Formula  Space group  Theory  Result
trigonal Ag2Mg2Y  #164  r2SCAN  electron occupation of the 4d subshell per yttrium atom 2.5; occupied Y 4d band centre relative to EF -1.80 eV; electron occupation of the 4d subshell per silver atom 9.8; occupied Ag 4d band centre relative to EF -5.35 eV
Ru2PdGa3  Cmmm  r2SCAN  electron occupation of the 4d subshell per ruthenium atom 7.5; occupied Ru 4d band centre relative to EF -2.25 eV; electron occupation of the 4d subshell per palladium atom 9.3; occupied Pd 4d band centre relative to EF -3.70 eV; electron occupation of the 4s subshell per gallium atom 1.0; occupied Ga 4s band centre relative to EF -7.70 eV
trigonal Ge2SnTe3  #164  r2SCAN+rVV10  electron occupation of the 5s subshell per tellurium atom 1.8; centroid of the occupied Te 5s PDOS (E_VBM = 0) -11.83 eV; electron occupation of the 5p subshell per tellurium atom 4.2; centroid of the occupied Te 5p PDOS (E_VBM = 0) -3.45 eV
monoclinic F11HgOs2  #12  r2SCAN  electron occupation of the 5d subshell per mercury atom 10; centroid of the occupied Hg 5d PDOS (E_VBM = 0) -4.89 eV; electron occupation of the 5d subshell per osmium atom 5.0; centroid of the occupied Os 5d PDOS (E_VBM = 0) -5.06 eV; electron occupation of the 2p subshell per fluorine atom 5.5; centroid of the occupied F 2p PDOS (E_VBM = 0) -4.88 eV
Ba3PuRe2N8  P-3m1  r2SCAN  electron occupation of the 5d subshell per rhenium atom 4.3; centroid of the occupied Re 5d PDOS (E_VBM = 0) -4.60 eV; electron occupation of the 2p subshell per nitrogen atom 4.1; centroid of the occupied N 2p PDOS (E_VBM = 0) -2.67 eV
monoclinic CoO4Te  #10  r2SCAN+U+rVV10  electron occupation of the 2p subshell per oxygen atom 5.0; centroid of the occupied O 2p PDOS (E_VBM = 0) -3.70 eV
tetragonal AlBa2OSr  #123  r2SCAN+rVV10  electron occupation of the 5p subshell per barium atom 5.9; occupied Ba 5p band centre relative to EF -13.89 eV; electron occupation of the 3p subshell per aluminum atom 3.3; occupied Al 3p band centre relative to EF -0.71 eV; electron occupation of the 2p subshell per oxygen atom 5.4; occupied O 2p band centre relative to EF -3.79 eV
cubic IrSbV6  #200  r2SCAN  electron occupation of the 5p subshell per antimony atom 3.6; occupied Sb 5p band centre relative to EF -4.83 eV
Y2FeSn6  Cmmm  r2SCAN  electron occupation of the 4d subshell per yttrium atom 2.2; occupied Y 4d band centre relative to EF -2.22 eV; electron occupation of the 3d subshell per iron atom 6.8; occupied Fe 3d band centre relative to EF -2.70 eV; electron occupation of the 5s subshell per tin atom 1.4; occupied Sn 5s band centre relative to EF -7.41 eV
orthorhombic Cu2ScZn5  #71  r2SCAN  electron occupation of the 3d subshell per scandium atom 2.2; occupied Sc 3d band centre relative to EF -1.78 eV; electron occupation of the 3d subshell per copper atom 9.8; occupied Cu 3d band centre relative to EF -3.35 eV; electron occupation of the 3d subshell per zinc atom 10; occupied Zn 3d band centre relative to EF -7.57 eV
Mo2FeCo3  P63/mmc  r2SCAN  electron occupation of the 4d subshell per molybdenum atom 5.4; occupied Mo 4d band centre relative to EF -2.46 eV; electron occupation of the 3d subshell per iron atom 6.7; occupied Fe 3d band centre relative to EF -2.99 eV; electron occupation of the 3d subshell per cobalt atom 7.7; occupied Co 3d band centre relative to EF -2.78 eV
monoclinic C3Ge3Hf2Ti4  #15  r2SCAN  electron occupation of the 5d subshell per hafnium atom 3.0; electron occupation of the 3d subshell per titanium atom 2.8; occupied Ti 3d band centre relative to EF -2.67 eV; electron occupation of the 4s subshell per germanium atom 1.4; occupied Ge 4s band centre relative to EF -8.85 eV; electron occupation of the 4p subshell per germanium atom 2.9
monoclinic BiLa4N2Sb2  #12  r2SCAN+rVV10  electron occupation of the 5d subshell per lanthanum atom 1.8; occupied La 5d band centre relative to EF -2.53 eV; electron occupation of the 4f subshell per lanthanum atom 0.2; occupied La 4f band centre relative to EF -1.66 eV; electron occupation of the 6s subshell per bismuth atom 1.7; occupied Bi 6s band centre relative to EF -10.55 eV
TiTaMo2  Fm-3m  r2SCAN  electron occupation of the 3d subshell per titanium atom 2.8; occupied Ti 3d band centre relative to EF -1.42 eV; electron occupation of the 5d subshell per tantalum atom 4.0; occupied Ta 5d band centre relative to EF -1.98 eV; electron occupation of the 4d subshell per molybdenum atom 5.4; occupied Mo 4d band centre relative to EF -1.82 eV
hexagonal B2LaPt6  #191  r2SCAN  electron occupation of the 5d subshell per lanthanum atom 2.0; occupied La 5d band centre relative to EF -3.57 eV; electron occupation of the 4f subshell per lanthanum atom 0.2; occupied La 4f band centre relative to EF -2.76 eV; electron occupation of the 5d subshell per platinum atom 8.9; occupied Pt 5d band centre relative to EF -3.75 eV
monoclinic Sc2YZr  #12  r2SCAN  electron occupation of the 4d subshell per yttrium atom 2.2; occupied Y 4d band centre relative to EF -1.04 eV; electron occupation of the 3d subshell per scandium atom 1.7; occupied Sc 3d band centre relative to EF -0.94 eV; electron occupation of the 4d subshell per zirconium atom 3.3; occupied Zr 4d band centre relative to EF -1.17 eV
PuGa2  P6/mmm  r2SCAN  electron occupation of the 6d subshell per plutonium atom 2.5; occupied Pu 6d band centre relative to EF -3.21 eV; electron occupation of the 5f subshell per plutonium atom 5.5; occupied Pu 5f band centre relative to EF -0.94 eV; electron occupation of the 4s subshell per gallium atom 0.9; occupied Ga 4s band centre relative to EF -6.74 eV
Rh7Pt2  P-31m  r2SCAN  electron occupation of the 4d subshell per rhodium atom 8.1; occupied Rh 4d band centre relative to EF -3.07 eV; electron occupation of the 5d subshell per platinum atom 8.8; occupied Pt 5d band centre relative to EF -3.98 eV
tetragonal LaSc3Zn2  #123  r2SCAN  electron occupation of the 3d subshell per zinc atom 9.9; occupied Zn 3d band centre relative to EF -7.19 eV
orthorhombic ordered Cd0.6Zn0.4Te0.2Se0.8  #44  r2SCAN+rVV10  electron occupation of the 5p subshell per tellurium atom 5.1; centroid of the occupied Te 5p PDOS (E_VBM = 0) -2.06 eV; electron occupation of the 4p subshell per selenium atom 5.2; centroid of the occupied Se 4p PDOS (E_VBM = 0) -2.77 eV
triclinic CrO8S2  #1  r2SCAN+U  electron occupation of the 3d subshell per chromium atom 4.0; centroid of the occupied Cr 3d PDOS (E_VBM = 0) -3.11 eV; electron occupation of the 3p subshell per sulfur atom 1.2; centroid of the occupied S 3p PDOS (E_VBM = 0) -6.39 eV; electron occupation of the 2p subshell per oxygen atom 4.8; centroid of the occupied O 2p PDOS (E_VBM = 0) -3.29 eV
monoclinic CeCoGa  #12  r2SCAN  electron occupation of the 5d subshell per cerium atom 2.6; occupied Ce 5d band centre relative to EF -2.90 eV; electron occupation of the 4f subshell per cerium atom 1.1; occupied Ce 4f band centre relative to EF -1.64 eV; electron occupation of the 3d subshell per cobalt atom 7.8; occupied Co 3d band centre relative to EF -2.58 eV
Ta2Ni9Ga  P4/mmm  r2SCAN  electron occupation of the 5d subshell per tantalum atom 4.1; occupied Ta 5d band centre relative to EF -4.22 eV; electron occupation of the 3d subshell per nickel atom 8.8; occupied Ni 3d band centre relative to EF -2.76 eV; electron occupation of the 4s subshell per gallium atom 1.3; occupied Ga 4s band centre relative to EF -7.92 eV
monoclinic I4K2Mn  #11  r2SCAN+U+rVV10  electron occupation of the 3p subshell per potassium atom 6.0; centroid of the occupied K 3p PDOS (E_VBM = 0) -12.96 eV; electron occupation of the 3d subshell per manganese atom 5.3; centroid of the occupied Mn 3d PDOS (E_VBM = 0) -3.48 eV; electron occupation of the 5p subshell per iodine atom 5.6; centroid of the occupied I 5p PDOS (E_VBM = 0) -1.28 eV
hexagonal GeSi2Sr2Zn  #194  r2SCAN  electron occupation of the 3d subshell per zinc atom 10; occupied Zn 3d band centre relative to EF -7.49 eV; electron occupation of the 4s subshell per germanium atom 1.7; occupied Ge 4s band centre relative to EF -8.45 eV; electron occupation of the 4p subshell per germanium atom 4.2; occupied Ge 4p band centre relative to EF -2.06 eV
tetragonal Ag2NiSe4V  #111  r2SCAN+rVV10  electron occupation of the 4p subshell per selenium atom 4.6; centroid of the occupied Se 4p PDOS (E_VBM = 0) -3.65 eV
orthorhombic Ba2Ge6Sr  #71  r2SCAN  electron occupation of the 5p subshell per barium atom 6.0; occupied Ba 5p band centre relative to EF -14.00 eV; electron occupation of the 4s subshell per germanium atom 1.5; occupied Ge 4s band centre relative to EF -8.58 eV; electron occupation of the 4p subshell per germanium atom 3.2; occupied Ge 4p band centre relative to EF -2.72 eV
monoclinic ordered Hf2CuAs0.5P0.5  #6  r2SCAN  electron occupation of the 4p subshell per arsenic atom 3.8; occupied As 4p band centre relative to EF -4.51 eV; electron occupation of the 3p subshell per phosphorus atom 3.8; occupied P 3p band centre relative to EF -4.65 eV
orthorhombic Ag7Ca3Ge4  #44  r2SCAN  electron occupation of the 4d subshell per silver atom 9.8; occupied Ag 4d band centre relative to EF -5.09 eV; electron occupation of the 4s subshell per germanium atom 1.6; occupied Ge 4s band centre relative to EF -8.56 eV; electron occupation of the 4p subshell per germanium atom 3.5; occupied Ge 4p band centre relative to EF -2.81 eV
monoclinic CaO9W3  #11  r2SCAN+U  electron occupation of the 5d subshell per tungsten atom 3.2; occupied W 5d band centre relative to EF -6.45 eV; electron occupation of the 2p subshell per oxygen atom 4.9; occupied O 2p band centre relative to EF -5.54 eV
tetragonal CuNiZn5  #123  r2SCAN  electron occupation of the 3d subshell per nickel atom 9.1; occupied Ni 3d band centre relative to EF -1.92 eV; electron occupation of the 3d subshell per copper atom 9.8; occupied Cu 3d band centre relative to EF -3.35 eV; electron occupation of the 3d subshell per zinc atom 10; occupied Zn 3d band centre relative to EF -7.64 eV
monoclinic C6H4ClIO  #14  r2SCAN+rVV10  electron occupation of the 5p subshell per iodine atom 4.9; centroid of the occupied I 5p PDOS (E_VBM = 0) -1.69 eV; electron occupation of the 3p subshell per chlorine atom 5.0; centroid of the occupied Cl 3p PDOS (E_VBM = 0) -3.31 eV